First-principles data

- pyrite-type RuO2, point defect P_Ru, 1 in 8: GGA-PBEsol average DOS within approximately ±0.4 eV of the Fermi level 0.596 states/eV per atom
- Fe5Pt5Pd2, (100) thin film, about 12 Å thick (on the ordered crystal's own axes), with Ni for the outermost Fe: r²SCAN computed Eg 0.00 eV
- 4Hc-TaSe2, point defect W_Ta (site 1 of 2), 1 in 12: optB88-vdW (remark: doubtful: it includes the strain energy of another functional's geometry) substitutional energy 1.05 eV
- monoclinic La3NPSb [P21/m, monoclinic]: GGA-PBEsol (remark: without LO-TO splitting) maximum zone-center phonon frequency (no LO-TO splitting) 514 cm-1
- tetragonal CaNiSi3 [I4mm, tetragonal], neutral point defect Ni_Ca, 25-atom cell: r²SCAN average DOS within approximately ±0.4 eV of the Fermi level 0.320 states/eV per atom
- HfZr2TiN4 [P-6m2]: r2SCAN+SOC average DOS within approximately ±0.2 eV of the Fermi level 0.285 states/eV per atom
- CaPtAs [Pmc21]: r²SCAN lattice constant a 4.392 angstrom, lattice parameter b 8.670 angstrom, unit-cell parameter c 6.712 angstrom
- orthorhombic KNaPdS2 [Cmc21, orthorhombic]: HISS computed Eg 2.79 eV